{"formula": "AlMe3 adsorbed on bare β-Si3N4(10-10)", "case": "coverage 0.76 per nm², reacted: split into AlCH3 (on N) and 2 × CH3 (on Si), 2 Al-C bonds opened", "xc": "r2SCAN+rVV10", "shortest bond from adsorbate Al to surface N [angstrom]": 1.84, "shortest bond from adsorbate C to surface Si [angstrom]": 1.84}
{"formula": "AlCl3 adsorbed on θ-TaN(0001) whose next N layer is fully replaced by NH", "case": "coverage 1.12 per nm², intact", "xc": "rev-vdW-DF2", "remark": "an idealized termination; a bond of the surface opens", "shortest bond from adsorbate Al to surface N [angstrom]": 1.86}
{"formula": "AlEt3 adsorbed on TiN(111), with a full layer of NH in the places of the next N", "case": "coverage 1.08 per nm², intact", "xc": "rev-vdW-DF2", "remark": "an idealized termination", "shortest bond from adsorbate Al to surface N [angstrom]": 2.08}
{"formula": "AlMe3 adsorbed on Si(100)-(2×1), with one NH2 and one H on each dimer, and every NH2 on the same side of the row", "case": "coverage 0.85 per nm², intact", "xc": "r2SCAN+rVV10", "shortest bond from adsorbate Al to surface N [angstrom]": 2.04, "largest change in Al-C bond length on adsorption [angstrom]": 0.040}
{"formula": "AlMe3 adsorbed on a free monolayer of h-BN", "case": "coverage 0.74 per nm², intact", "xc": "r2SCAN+rVV10", "shortest bond from adsorbate Al to surface N [angstrom]": 2.47, "largest change in Al-C bond length on adsorption [angstrom]": 0.014}